Formula & Space group & System & Method & Remark & Result \\
\hline
otherwise clean InP(110) & - & reaction Ga(CH3)2* → GaCH3* + CH3* (decomposition of an adsorbed fragment; the group's CH3 moves to a surface In atom that is bonded to its site, and its Ga atom bonds to a surface P atom that is two bonds from its site) at two bonded surface atoms (In-CH3 and P-Ga(CH3)2), 1.47 nm² cell & transition-state theory on rev-vdW-DF2//r2SCAN+rVV10 & r2SCAN+rVV10 missed its lab check on barriers & common logarithm of the reaction rate constant over the barrier (s⁻¹) at T = 400 °C 6.8; common logarithm of the reaction rate constant over the barrier (s⁻¹) at T = 550 °C 7.9; common logarithm of the reaction rate constant over the barrier (s⁻¹) at T = 700 °C 8.6 \\
amorphous Ga-Zn oxide (Ga:Zn = 2:1) & - & Ga atom (with a share of the trapped electrons; neighbours O at 1.87, 1.89 and 1.91 Å; nearest metal Ga at 2.42 Å; 1.74 Å from the defect) at an O vacancy holding one H (charge -1; as H on metal; the missing O was bonded to 3 Ga; nearest metals Ga at 1.5 Å, Ga at 1.7 Å, Ga at 2.1 Å, Zn at 3.6 Å and Ga at 3.6 Å) & HSE06 ΔSCF on r2SCAN geometries & not checked against measurements; a learned potential made the glass; metals trap two of the electrons; without the cell's charged background, about 0.2 eV higher per unit of positive charge & Ga 2p binding energy relative to the average for gallium in the defect-free film -0.84 eV \\
Si dangling bond (backed by two N and one O) with added O near the interface of Si4O5N2 on Si(001) & - & distance from interface 1 into the amorphous Si4O5N2: 4.1 Å & HSE06 hybrid DFT & one site in one model; a lower structure may be missing; the passivant also bonds to other atoms; its rebonding leaves an atom further out short of a bond; this method missed its lab check & (+1/0) charge transition level above the Si VBM 0.22 eV; (0/-1) charge transition level above the Si VBM 0.98 eV \\
non-crystalline In–Ga–Zn oxide with [In]:[Ga]:[Zn] = 2:1:2 & - & In atom (bonded to 5 O; to 6 O without the defect; 2.71 Å from the defect) at an O vacancy (charge +2; the missing O was bonded to 2 In, 1 Ga and 1 Zn; nearest metals Ga at 2.1 Å, Zn at 2.4 Å, In at 2.4 Å, In at 2.7 Å and Ga at 3.0 Å) & HSE06 on r2SCAN geometries & such values missed their lab check, which had only other elements; a learned potential made the glass; includes a lasting rearrangement of the glass & ¹¹⁵In NQCC (C_Q) -225 MHz \\
aqueous cleavage of the Ge-Ge bond of GeH3-GeH3 (a cluster model of germanium) by F⁻ with NH4⁺ & - & extra explicit H2O: 3, etchant: 1 mol/L, preassociated, pathway: direct, no adduct & r2SCAN-D4/SMD//B3LYP-D4 & this method missed its lab check; the change with temperature is unreliable; ωB97M-V's barriers for Ge and SiGe are far above those from measured etch rates & common logarithm of the transition-state theory (TST) rate per bond per second with 1 molar pre-associated etchant at 80 °C -9.6 \\
GaN & - & interstitial boron, in the q = +1 charge state & DFT (PBEsol) & - & minimum principal value of the onsite force-constant tensor Φ_ii of the boron atom 3.2 eV/Å²; on-site force constant of B along the intermediate principal axis 3.2 eV/Å²; largest eigenvalue of the on-site force-constant matrix of B 80.9 eV/Å² \\
antipolar orthorhombic (Pbca) HfO2 with Eu on 18.8% of the cation sites and compensating vacancies on 4.69% of the O sites & - & stress-free, one quasi-random Hf26Eu6O61 cell & HSE06 on r2SCAN+rVV10 geometries & not checked against measurements; the polar phase is strongly distorted; a more distorted form of the stress-free polar phase is lower; a more distorted form of the stress-free antipolar phase is lower; 4f levels left out & energy of the highest filled state with respect to the polar Pca2_1 phase's, with the anions as the alignment reference -0.03 eV; conduction band edge relative to that of the polar Pca21 phase, with levels aligned at the anions -0.12 eV \\
WC & P-6m2 & free-standing 1.28 nm thick (0001) film, 9 atomic layers, both faces W-terminated, with 6.8 Cl atoms/nm² adsorbed in an ordered layer on the top face, 300 K, current along [11-20], by projection on atomic spheres & r2SCAN meta-GGA & the adsorbed atoms are so close that they probably repel and overlap & fraction of the ballistic conductance carried by the adsorbed Cl atoms 1.1 %; ballistic conductance projected onto layer 1 from the top (W), normalised to the total 26.7 %; ballistic conductance projected onto layer 2 from the top (C), normalised to the total 1.0 %; ballistic conductance projected onto layer 3 from the top (W), normalised to the total 12.9 %; ballistic conductance projected onto layer 4 from the top (C), normalised to the total 0.2 %; ballistic conductance projected onto layer 5 from the top (W), normalised to the total 13.3 % \\